Computed values

Formula	Case	Functional	Remark	Result
shorted MIM capacitor with a wurtzite AlN(0001) dielectric and Al(111) electrodes	8 cation planes thick, fcc Al strained to fit the film, abrupt single-domain model, polarized from bottom to top, with one N vacancy in the layer of cation plane 5 from the bottom, one per 58 Å², neutral cell	PBEsol on r²SCAN+rVV10 geometries	not checked against measurements; an electrode reconstructed	E_f(vacancy) (vs. N2 at 0 K, uncorrected) 5.30 eV
polar orthorhombic Hf0.5Zr0.5O2(111) thin film (space group Pca2_1) with iridium (111) top and bottom electrodes shorted together	6 cation planes thick, ordered alloy, fcc Ir strained to fit the film, abrupt single-domain model, polarization counted from cubic fluorite, polarized from bottom to top, with one O vacancy just above cation plane 1 from the bottom (by its place in the cubic fluorite), on a site that is fourfold in the bulk, one per 45 Å², neutral cell	RPBE on r²SCAN+rVV10 geometries	not checked against measurements; includes a local reversal of the film's polarization	E_f(vacancy) (vs. O2 at 0 K, uncorrected) 3.29 eV
shorted MIM capacitor with a wurtzite Al0.67Sc0.33N(0001) dielectric and Mo(110) electrodes	8 cation planes thick, ordered alloy with zigzag chains of the rarer cation, bcc Mo strained to fit the film, abrupt single-domain model, polarized from bottom to top, with one N vacancy in the layer of cation plane 5 from the bottom, one per 83 Å², neutral cell	r²SCAN+rVV10	not checked against measurements	E_f(vacancy) (vs. N2 at 0 K, uncorrected) 4.77 eV; defect-induced change in total Bader electron population of the bottom electrode's host atoms 0.20; defect-induced change in total Bader electron population of the top electrode's host atoms 0.05